Simulation summary

beta-Ga2O3 [C2/m], vacancy of Ga, on the Ga site with 4 O neighbours at a mean 1.84 Å, net spin 2 μB at charge -1 and 1 μB at charge -2, in a metastable form at charge -1 by DFT (r2SCAN) (remark: one charge is never the lowest (negative U); the host also self-traps holes; such energies were too low in their lab check) → vertical absorption energy for exciting a valence band electron to the defect at charge -1 1.73 eV
alpha-Al2O3 [R-3c], Sb on Al's site, net spin 1 μB at charge -1 and 0 μB at charge -2 by hybrid DFT (HSE06) (remark: such energies were too low in their lab check) → vertical optical ionization energy, electron to the conduction band, initial charge state -2 2.74 eV, vertical optical emission energy, defect to valence band, charge -2 before capture 5.38 eV
quartz (silica) [P3221], point defect P_Si, spin-polarized, total moment 0 μB at charge state +1 and 1 μB at charge state 0 by hybrid DFT (HSE06) (remark: one charge is never the lowest (negative U); such energies were too low in their lab check) → vertical optical ionization energy, electron to the conduction band, initial charge state 0 5.18 eV, vertical optical emission energy, defect to valence band, charge 0 before capture 2.65 eV
monoclinic HfO2 [P21/c], Sr on Hf's site next to interstitial H, net spin 1 μB at charge +2 and 0 μB at charge +1, in a metastable form at charge +1 by hybrid DFT (HSE06) (remark: the host also self-traps holes; such energies were too low in their lab check) → vertical absorption energy for exciting a valence band electron to the defect at charge +2 1.78 eV
baddeleyite (zirconia), point defect Ca_Zr, spin-polarized, total moment 0 μB at charge state 0 and 1 μB at charge state -1 by DD-r2SCAN (remark: one charge is never the lowest (negative U); the host also self-traps holes; such values missed their lab check) → vertical absorption energy for exciting a valence band electron to the defect at charge 0 5.87 eV
bixbyite indium oxide, point defect O_i, spin-polarized, total moment 1 μB at charge state -1 and 0 μB at charge state -2 by hybrid DFT (HSE06) (remark: one charge is never the lowest (negative U); such energies were too low in their lab check) → vertical optical ionization energy, electron to the conduction band, initial charge state -2 1.65 eV
beta-silicon nitride [P63/m], point defect N_Si, spin-polarized, total moment 1 μB at charge state -4 and 0 μB at charge state -5 by DFT (r2SCAN) (remark: one charge is never the lowest (negative U); the same atoms are lower as another defect; an unsure charge correction; such energies were too low in their lab check) → vertical optical ionization energy, electron to the conduction band, initial charge state -5 2.17 eV, vertical optical emission energy, defect to valence band, charge -5 before capture 2.82 eV
4H-silicon carbide [P63mc], P_Si–H_i pair, at the k site of the Si sublattice, magnetization 0 μB (charge state +2) and 1 μB (charge state +1), metastable geometry in charge state +1 by DFT (r2SCAN) (remark: one charge is never the lowest (negative U); it has rearranged away from the named sites; the pair isn't bound at some charges; such energies were too low in their lab check) → vertical optical ionization energy, electron to the conduction band, initial charge state +1 1.62 eV, vertical optical emission energy, defect to valence band, charge +1 before capture 0.99 eV
hexagonal gallium nitride, point defect F_N, spin-polarized, total moment 1 μB at charge state +1 and 0 μB at charge state 0 by hybrid DFT (HSE06) (remark: one charge is never the lowest (negative U); such energies were too low in their lab check) → vertical optical ionization energy, electron to the conduction band, initial charge state 0 1.98 eV, vertical optical emission energy, defect to valence band, charge 0 before capture 1.24 eV
CuAu-I ordered GaInAs2, point defect V_Ga, spin-polarized, total moment 1 μB at charge state -2 and 0 μB at charge state -3 by HISS (remark: such values missed their lab check) → vertical optical ionization energy, electron to the conduction band, initial charge state -3 0.40 eV, vertical optical emission energy, defect to valence band, charge -3 before capture 0.54 eV
diamond (carbon), point defect Sb_C, spin-polarized, total moment 0 μB at charge state +1 and 1 μB at charge state 0 by HISS (remark: such values missed their lab check) → vertical optical ionization energy, electron to the conduction band, initial charge state 0 0.52 eV, vertical optical emission energy, defect to valence band, charge 0 before capture 5.50 eV
IGZO [P2/m], Al_Zn–V_O pair, cation-ordered structure, O site coordinated by 3 In + 1 Zn, average distance 2.12 Å, total magnetic moment 1 μB for q = +2 and 0 μB for q = +1, metastable configuration for q = +1 by HISS (remark: one charge is never the lowest (negative U); the pair isn't bound at some charges; such values missed their lab check) → vertical optical ionization energy, electron to the conduction band, initial charge state +1 2.01 eV, vertical optical emission energy, defect to valence band, charge +1 before capture 2.03 eV, vertical absorption energy for exciting a valence band electron to the defect at charge +2 4.02 eV
A-type lanthanum oxide, point defect Y_La, spin-polarized, total moment 1 μB at charge state +1 and 0 μB at charge state 0 by HISS (remark: the host also self-traps holes; such values missed their lab check) → vertical absorption energy for exciting a valence band electron to the defect at charge +1 2.11 eV
HZO [Pc], point defect V_O, O site, 2 Hf + 2 Zr neighbours at a mean 2.19 Å, net moment 1 μB at charge -1 and 0 μB at charge -2 by DFT (r2SCAN) (remark: one charge would lose its carrier to a band; such energies were too low in their lab check) → vertical optical ionization energy, electron to the conduction band, initial charge state -2 0.67 eV
cubic gallium arsenide, point defect V_As, spin-polarized, total moment 1 μB at charge state 0 and 0 μB at charge state -1 by HISS (remark: one charge is never the lowest (negative U); such values missed their lab check) → vertical optical ionization energy, electron to the conduction band, initial charge state -1 1.41 eV, vertical optical emission energy, defect to valence band, charge -1 before capture 0.31 eV, vertical absorption energy for exciting a valence band electron to the defect at charge 0 1.69 eV
diamond cubic silicon [Fd-3m], point defect N_i, total magnetic moment 1 μB for q = 0 and 0 μB for q = -1, metastable configuration at q = -1 by DFT (r2SCAN) (remark: one charge would lose its carrier to a band; such energies were too low in their lab check) → vertical optical ionization energy, electron to the conduction band, initial charge state -1 0.15 eV, vertical optical emission energy, defect to valence band, charge -1 before capture 0.63 eV